Calculated properties

crystal  symmetry  case  method  remark  result
SnSiO4  Pnc2  +2.25% shear strain between [001] and [010]  rigid-ion Morse (force field)  -  elastic strain energy 1.518 meV per atom; shear component of the stress tensor 2.053 GPa
tetragonal ZrSiS  P4/nmm  +1.6% (110) biaxial strain  PET-MAD-S 1.6 (machine-learned potential)  -  elastic strain energy 6.829 meV per atom; average in-plane stress (tensile positive) 3.901 GPa
orthorhombic intermetallic AuIn4  Ccce  sheared by +1.5% between the [001] and [010] axes  MACE-MPA-0 (machine-learned potential)  -  elastic strain energy 0.046 meV per atom; shear component of the stress tensor 0.037 GPa
Mg7ZnO8  P2/m  +1.5% biaxial strain in the (010) plane  rigid-ion Morse (force field)  -  elastic strain energy 4.449 meV per atom; average in-plane stress (tensile positive) 4.918 GPa
monoclinic Hf3NbS8 (hafnium niobium sulfide)  P2/m  uniaxially strained by +3% along [010], zero transverse strain  PBE+D3(BJ)  -  elastic strain energy 8.044 meV per atom; stress along the uniaxial loading direction (positive for tension) 4.144 GPa
orthorhombic ordered PbZr0.5Ti0.5O3  Pmm2  -4.5% uniaxial strain parallel to [010]  PBEsol  -  elastic strain energy 13.75 meV per atom; stress along the uniaxial loading direction (positive for tension) -6.258 GPa
SnSi7  P-43m  -0.5% biaxial strain in the (001) plane  optB88-vdW  -  elastic strain energy 0.511 meV per atom; average in-plane stress (tensile positive) -0.749 GPa
cubic Sn4Ge3C  P-43m  -1.2% uniaxial strain parallel to [111]  CHGNet 0.3.0 (machine-learned potential)  -  elastic strain energy 0.254 meV per atom; stress along the uniaxial loading direction (positive for tension) -0.220 GPa
monoclinic GaAlO3 (gallium aluminum oxide)  Cm  +1% uniaxial strain parallel to [001]  PBEsol  -  elastic strain energy 0.706 meV per atom; stress along the uniaxial loading direction (positive for tension) 2.394 GPa
KLaNbRuO6  F-43m  -1.5% uniaxial strain along [111]  PBEsol  -  elastic strain energy 1.433 meV per atom; stress along the uniaxial loading direction (positive for tension) -2.455 GPa
hexagonal SiO2  P6_522  +1.5% uniaxial strain parallel to [0001]  PBEsol  -  elastic strain energy 1.038 meV per atom; stress along the uniaxial loading direction (positive for tension) 1.330 GPa
tetragonal intermetallic VMnZn6  P4/mmm  -1.6% (001) biaxial strain  MACE-MPA-0 (machine-learned potential)  -  elastic strain energy 3.210 meV per atom; average in-plane stress (tensile positive) -2.369 GPa
VW3Ge2Si6  Cm  -1% biaxial strain in the (100) plane  PET-OMat-S (machine-learned potential)  -  elastic strain energy 3.622 meV per atom; average in-plane stress (tensile positive) -4.276 GPa
Bi2Se3  -  sheet, +1.6% biaxial strain in its plane  MACE-MPA-0 (machine-learned potential)  -  elastic strain energy 2.222 meV per atom; average in-plane stress σ2D (+ tensile, − compressive) 0.471 N/m
monoclinic Pt4Pd3NiSi8 (platinum palladium nickel silicide)  Pm  +2% (001) biaxial strain  r²SCAN  doubtful  elastic strain energy 10.61 meV per atom
Cs2TiF6  P-3m1  -1.2% uniaxial strain along [1-100]  r²SCAN  -  elastic strain energy 0.409 meV per atom; stress along the uniaxial loading direction (positive for tension) -0.429 GPa